Simulation summary

Crystal; Space group; Case; Functional; Remark; Result
Br3 Cl3 Li1 Rb1 Sn1; P1; -; SCAN; doubtful: it includes the strain energy of another functional's geometry; ΔH_f -1.5 eV per atom
N1 Sc1 Zr4; P-1; neutral nitrogen monovacancy, 36-atom cell, μ_i = μ_i(pure element); HSE06; doubtful: it includes the strain energy of another functional's geometry; E_form 3.9 eV